| crystal | symmetry | functional | shortest distance from Nb to its first shell of neighbours [Å] | longest distance from Nb to its first shell of neighbours [Å] |
|---|---|---|---|---|
| Zr4Nb2CN5 | No. 6 | GGA-PBEsol | 2.210 | 2.301 |
| ordered NbAs0.125P0.875 | No. 5 | GGA-PBE | 2.522 | 2.604 |
| Nb5O12 | No. 5 | GGA-PBE | 1.836 | 2.167 |
| NbSnPtS6 | Cm | PBE+D3(BJ) | 2.344 | 2.645 |